Computed values

r2SCAN with HSE06 band edges predicts that aluminum at the silicon position in 3C-SiC (F-43m) (at the chemical potential limit most favorable to the defect) has a formation energy E_f of the defect with charge 0 for a Fermi level at the top of the valence band of 2.05 eV and a formation energy E_f of the defect with charge -1 for a Fermi level at the top of the valence band of 2.23 eV.

r2SCAN+rVV10 gives the orthorhombic OsBr4 (010) surface (Pbca) (outermost layer half a plane of Br, subsurface half a plane of Br and Os) an E_surf of 0.16 J/m².

r²SCAN gives the monoclinic Ba2UO2(PO4)2 (100) surface (C2/m) (outermost layer O, subsurface Ba) a perpendicular relaxation of the outermost oxygen atoms away from the slab's central plane of -0.14 angstrom.

HSE predicts that Ge2IBr3 (C2/m) has a theoretical band gap energy Eg of the free-standing monolayer of 2.94 eV.